Task: estimate the HISS result for In2 Na2 O1 Se3 [C2].
Answer: B<sub>0</sub> 34 GPa

Task: estimate the PBEsol result for Ag1 Ga1 Se2 [P4<sub>2</sub>/m].
Answer: B<sub>0</sub> 8 GPa
Experiment gives Ag1 Ga1 Se2 (chalcopyrite, I-42d) a bulk modulus of 65 GPa.

Task: estimate the LDA result for Cs3AuO [Pm-3m].
Answer: B<sub>0</sub> 20 GPa

Q: What does MACE-MPA-0 (machine-learned potential) give for Fe2 V1 [I4/mmm]?
A: The B<sub>0</sub> is 170 GPa.

Task: estimate the HSEsol result for Sc2ZrGa [P4/mmm].
Answer: B<sub>0</sub> 85 GPa

Q: What does MACE-MPA-0 (machine-learned potential) give for Pt2 Rh1 Sn1 [P4/mmm]?
A: The B<sub>0</sub> is 198 GPa.

Q: What does rVV10 give for Hf1 S3 Se5 V3 [P3m1]?
A: The B<sub>0</sub> is 38 GPa.

Task: estimate the HISS result for Cs1 F6 Os1 [R-3m].
Answer: B<sub>0</sub> 12 GPa

Q: What does PBEsol give for Al3 Pd1 Sr2 [P-6m2]?
A: The B<sub>0</sub> is 46 GPa.

Q: What does PET-OMat-S (machine-learned potential) give for Bi1 Nb1 Os1 [F-43m]?
A: The B<sub>0</sub> is 158 GPa.

Q: What does PBEsol give for ordered Mg<sub>0.4</sub>Cd<sub>0.4</sub>Hg<sub>0.2</sub>Se [Imm2]?
A: The B<sub>0</sub> is 50 GPa.

Task: estimate the PBEsol result for Cu1 Ge1 Zr1 [P6<sub>3</sub>/mmc].
Answer: B<sub>0</sub> 143 GPa